DFT results

| crystal | space group | system | functional | remark | total spin magnetic moment of the cell [Bohr magnetons] | largest on-site spin moment [Bohr magnetons] |
|---|---|---|---|---|---|---|
| orthorhombic K7NbAs4 | #31 | neutral v_K (9-fold site), 24-atom supercell | DD-RSH-CAM | - | 1 | 0.225 |
| rhombohedral Ca2AuO2Br | #166 | neutral H_i, 24-atom supercell | SCAN | doubtful | 0.333 | 0.071 |
| monoclinic barium magnesium disilicate | - | Fe_Si, on 1 of 8 sublattice sites | DFT-r2SCAN | - | 4 | 2.962 |
| In2SnMoO8 | Cmmm | neutral Sn-on-In antisite, 24-atom cell | DFT-r2SCAN | doubtful: a missing or small moment may come from starting with too little spin, or none | 0.001 | 0.001 |
| MgMnCo3O8 | C2 | neutral He interstitial, 26-atom cell | DFT-PBEsol | - | 8.001 | 2.660 |
| orthorhombic Mg2PN3 | #36 | Ni_P, on 1 of 6 sublattice sites | DFT (LDA) | - | 1 | 0.470 |
| tetragonal In4Ga3N7 | #119 | C_N (site 1 of 4), C doping level: 7.14% | DFT-PBEsol | doubtful | 0.207 | 0.079 |
| hexagonal MgGd3AlS7 | #173 | neutral v_Gd, 24-atom supercell | DFT-r2SCAN | doubtful | 36.66 | 7.008 |
| rhombohedral Na2LiScCl6 | #146 | neutral v_Na (site 2 of 2), 40-atom supercell | DFT (LDA) | doubtful: the moment doesn't fit the electron count, so bands are partly filled on this k-mesh | 0.749 | 0.055 |
| 4H-silicon carbide | #186 | Ag_Si (site 1 of 2), on 1 of 16 sublattice sites | TASK | doubtful: the moment doesn't fit the electron count, so bands are partly filled on this k-mesh | 1.438 | 0.217 |
| monoclinic Ba3SSe2 | #15 | neutral v_Ba (site 2 of 2), 36-atom supercell | DFT-r2SCAN | doubtful: the moment doesn't fit the electron count, so bands are partly filled on this k-mesh | 1.843 | 0.284 |
| LiNbO3-type ZnTiO3 | R3c | In substituting for Zn, 1 in 8 | DFT-PBEsol | - | 0.994 | 0.108 |